Calculated properties

- Mo6MgCd in Pm-3, 1 + 1 superlattice: DFT (r2SCAN) formation energy 0.3 eV atom⁻¹
- CdPbP2 in I-42d: DFT (LDA) (remark: doubtful: it includes the strain energy of another functional's geometry) formation energy 0.1 eV atom⁻¹
- Sc2Pt2Pd2ZnCd in P-4m2, 2 + 2 superlattice: BEEF-vdW formation energy -0.8 eV atom⁻¹
- SrCaIr2O6 in C2/m, 2 + 2 superlattice: DFT (PBEsol) (remark: doubtful) formation energy -1.7 eV atom⁻¹
- LaIr2AsSi in I4mm: WC formation energy -0.9 eV atom⁻¹
- TaNbRu2Co2Al2 in P-4m2, 1 + 1 superlattice: MACE-MPA-0 (machine-learned potential) formation energy -0.5 eV atom⁻¹
- CoNiCuSn in Amm2, 1 + 1 superlattice: SOGGA (remark: doubtful: it includes the strain energy of another functional's geometry) formation energy -0.1 eV atom⁻¹
- YCu3P2 in P-3m1: hybrid DFT (HSE06) (remark: doubtful: it includes the strain energy of another functional's geometry) formation energy -0.7 eV atom⁻¹
- Co3Pt in I4/mmm: DFT (r2SCAN) formation energy -0.1 eV atom⁻¹
- Mg4RhNi2Ag in R-3m: PET-OMat-S (machine-learned potential) formation energy -0.2 eV atom⁻¹
- InAl2NAs2 in P3m1: revTPSS formation energy -0.3 eV atom⁻¹
- LiScS2 in P3m1: DFT (PBEsol) formation energy -1.8 eV atom⁻¹
- Sr3Pb3Sn2O2 in R-3m, 2 + 2 superlattice: SevenNet-0 (machine-learned potential) formation energy -1.0 eV atom⁻¹
- YInCO in P6_3mc: RPA@r2SCAN formation energy -1.4 eV atom⁻¹
- TiNbIr2SiGe in P3m1, 1 + 1 superlattice: DFT (r2SCAN) (remark: doubtful: the cells may differ in a second way, such as a distortion that only some of them made, so their differences needn't come from the stated change) formation energy -0.8 eV atom⁻¹
- Ir4Co3Ni3 in Pmmn, 2 + 2 superlattice: DFT (PBEsol) formation energy 0.1 eV atom⁻¹